DFT results

r²SCAN run on FeIr3Ga2 in #123 (remark: metallic, and in good metals electrons carry most of the heat) finished: Pugh's ductility index (B/G) = 2.75, longitudinal sound velocity v_L = 4.90 km/s, transverse sound velocity = 2.43 km/s, mean sound velocity v_m = 2.72 km/s, Debye temperature T_D = 339 K, amorphous limit of the lattice thermal conductivity = 0.95 W/m·K
r²SCAN run on LaRh2Cu3 in #191 (remark: metallic, and in good metals electrons carry most of the heat) finished: Pugh's ductility index (B/G) = 3.63, longitudinal sound velocity v_L = 4.46 km/s, transverse sound velocity = 2.00 km/s, mean sound velocity v_m = 2.26 km/s, Debye temperature T_D = 267 K, amorphous limit of the lattice thermal conductivity = 0.74 W/m·K
r²SCAN+rVV10 run on CaAsSe3 in #1 finished: Pugh's ductility index (B/G) = 2.08, longitudinal sound velocity v_L = 3.07 km/s, transverse sound velocity = 1.66 km/s, mean sound velocity v_m = 1.85 km/s, Debye temperature T_D = 185 K, amorphous limit of the lattice thermal conductivity = 0.40 W/m·K
r²SCAN run on V4InC3 in #194 (remark: metallic, and in good metals electrons carry most of the heat) finished: Pugh's ductility index (B/G) = 1.40, longitudinal sound velocity v_L = 8.01 km/s, transverse sound velocity = 4.85 km/s, mean sound velocity v_m = 5.36 km/s, Debye temperature T_D = 718 K, amorphous limit of the lattice thermal conductivity = 2.0 W/m·K
r²SCAN run on CsK2TcO4 in I-42m finished: Pugh's ductility index (B/G) = 4.85, longitudinal sound velocity v_L = 3.37 km/s, transverse sound velocity = 1.35 km/s, mean sound velocity v_m = 1.53 km/s, Debye temperature T_D = 165 K, amorphous limit of the lattice thermal conductivity = 0.44 W/m·K
r²SCAN+rVV10 run on CaSnSe3 in R-3 finished: Pugh's ductility index (B/G) = 2.77, longitudinal sound velocity v_L = 4.05 km/s, transverse sound velocity = 2.00 km/s, mean sound velocity v_m = 2.25 km/s, Debye temperature T_D = 222 K, amorphous limit of the lattice thermal conductivity = 0.49 W/m·K
r²SCAN run on TiSiSe in P4/nmm (remark: metallic, and in good metals electrons carry most of the heat) finished: Pugh's ductility index (B/G) = 1.16, longitudinal sound velocity v_L = 4.79 km/s, transverse sound velocity = 3.03 km/s, mean sound velocity v_m = 3.34 km/s, Debye temperature T_D = 383 K, amorphous limit of the lattice thermal conductivity = 0.90 W/m·K
r²SCAN run on NdCu2Si2 in #139 (remark: metallic, and in good metals electrons carry most of the heat) finished: Pugh's ductility index (B/G) = 1.50, longitudinal sound velocity v_L = 5.84 km/s, transverse sound velocity = 3.47 km/s, mean sound velocity v_m = 3.84 km/s, Debye temperature T_D = 450 K, amorphous limit of the lattice thermal conductivity = 1.1 W/m·K